Calculated properties

PBE+U predicts that Co2Ru2O7 [Fd-3m] has a maximum local spin moment of 2.680 μ_B.